First-principles data

LAK on r2SCAN geometries gives an In atom (bonded to 6 O; 3.60 Å from the defect) at interstitial H (charge +1; as a hydroxyl; nearest metals Ga at 2.5 Å, In at 2.7 Å, Ga at 2.9 Å, Ga at 3.2 Å and In at 3.2 Å) in In-Ga-O in the amorphous phase (In:Ga at. ratio 3:1) (remark: such values missed their lab check, which had only other elements; a learned potential made the glass) a nuclear quadrupole interaction constant C_Q(¹¹⁵In) of -166 MHz. PBE0-D3(BJ)/SMD//B3LYP-D4 with 12 explicit outer waters predicts that the aqueous equilibrium C10H14N2O8²⁻ ⇌ C10H13N2O8³⁻ + H⁺ (ligand, in any protonation state: ethylenediaminetetraacetate) (remark: the method's mean absolute error on like measurements is 1.6 log units) has an acid dissociation exponent at 25 °C of 8.6. HSE06 predicts that a Si dangling bond (backed by two N and one O) with P in place of the Si near the interface of Si4O5N2 on Si(001) (1.9 Å into the amorphous Si4O5N2 from interface 1) (remark: one site in one model) has a net spin moment, q = 0 of 0.00 μB, a shortest interatomic distance from the P atom to a bonded neighbour, O, charge state 0 of 1.614 angstrom and an IAO charge of the P atom, charge state 0 of 1.11 e. rev-vdW-DF2 gives SiH4 adsorbed on Ni-terminated δ-Ni2Si(100) (axes b < a < c) (remark: this method missed its lab check) an energy of adsorption (negative = exothermic) of -1.70 eV. ωB97M-V//ωB97X-D3(BJ) gives the gas-phase dissociation CF3C≡CF⁺ → CF3CC + F⁺ (parent molecule: tetrafluoropropyne) (remark: not checked against measurements) an E_diss at 0 K of 11.77 eV. r2SCAN+rVV10//rev-vdW-DF2 predicts that the reaction cyclo[C(CHCH3)CHCH(O)CHCH]* → cyclo[C(CCH3)CHCH(O)CHCH]* + H* on Ru(10-11) (remark: not checked against measurements) has a ΔrE for separately adsorbed species of -0.26 eV. HSE06 gives antimony on a lattice site next to nitrogen at an interstitial site (Sb_Si–Nᵢ) in c-Si (charge +1, spin 1/2, about Cs symmetry, nucleus: Si with 1 N at 1.77 Å and 3 Si at 2.33 to 2.44 Å, 3.04 Å from the atom with the most spin) (remark: sensitive to the k-mesh; the isotropic part lacks core polarization) a ²⁹Si isotropic hf coupling (Axx + Ayy + Azz)/3 of -51.4 MHz and an anisotropic ²⁹Si hyperfine constant b (A∥ = a + 2b) of -1.82 MHz. PBEsol on HSE06 geometries gives phosphorus incorporated on the nitrogen sublattice next to hydrogen at an interstitial site (P_N–Hᵢ) in wurtzite GaN (space group P6₃mc, #186) (charge 0, spin 1/2, about Cs symmetry, nucleus: Ga with 3 N at 1.93 Å and 1 P at 2.22 Å, 2.51 Å from the atom with the most spin, mean of 2 alike) (remark: this charge is never the stable one) a CQ(⁶⁹Ga) of 4.41 MHz and a N↑ − N↓ in the atom's Voronoi cell of 0.018 electrons.